DFT results

(-111)-oriented monoclinic HfO2 after surface hydroxylation (2.3 × 10¹⁴ terminal and 2.3 × 10¹⁴ bridging OH groups/cm²), C atom (in C8H10O2Ru; bonded to 3 H and C; one of 2 alike) of the adsorbed product of the step Ru(dmbd)(CO)3 → Ru(dmbd)(CO)2* + CO (dmbd = 2,3-dimethylbutadiene), coverage 0.76 per nm² by r2SCAN+rVV10 (remark: the product may have lower forms) → bond length C-H 1.09 Å, bond length C-C 1.50 Å, height above the adsorbate-free surface's top heavy atom 1.9 Å
hydroxylated wurtzite ZnO(0001), with 5.6 bridging OH per nm², C atom (in C9H21O3Ti; bonded to 3 H and C; one of 6 alike) of the adsorbed product of the step O-H* + Ti(OiPr)4 → O-Ti(OiPr)3* + iPrOH, coverage 0.92 per nm² by r2SCAN+rVV10 (remark: the slab has an unscreened polarization field; the product may have lower forms) → bond length C-H 1.09 Å, bond length C-C 1.52 Å, height above the adsorbate-free surface's top heavy atom 3.3 Å
hydroxylated monoclinic ZrO2(-111) surface (4.5 bridging OH/nm²), C atom (bonded to 3 H and C) of intact adsorbed EtCOOH, coverage 0.75 per nm² by r2SCAN+rVV10 (remark: at best metastable, as a reacted form is lower; a bond of the surface opens) → bond length C-H 1.09 Å, bond length C-C 1.52 Å, height above the adsorbate-free surface's top heavy atom 2.8 Å